## wurtzite ZnO (space group P63mc), Ag on Zn's site next to F on O's site, charge 0
r²SCAN results
average Bader charge of 2 Zn atoms 2.6 Å from the defect center: 1.29 e
net Bader charge of one zinc atom located 2.7 Å from the centre of the defect: 1.29 e
average Bader charge of 3 O atoms 2.8 Å from the defect center: -1.23 e
net Bader charge of one oxygen atom located 3.1 Å from the centre of the defect: -1.27 e
net Bader charge of one oxygen atom located 3.3 Å from the centre of the defect: -1.27 e
average Bader charge of 2 O atoms 3.8 Å from the defect center: -1.27 e

## WC (space group P-6m2), interstitial Zn
r²SCAN results
partial charge on zinc from Bader analysis: 0.06 e
Zn site moment, m(Zn): 0 Bohr magnetons
Ω$_{rel}$: 14.4 Å^3
minimum Zn-C distance: 1.86 Å
minimum Zn-W distance: 2.34 Å

## additional zinc atom in the amorphous Ga$_2$O$_3$ matrix, q = +2, cell-to-cell mean
r²SCAN results
remark: a learned potential made the glass
q$_{Bader}$(Zn) at the starting point of migration: 1.33 e
M$_{tot}$ (initial state of migration): 0.0 Bohr magnetons
shortest interatomic distance to Zn in the initial state of migration: 1.92 Å
E$_{strain}$(IS) of the amorphous host, migration: 2.25 eV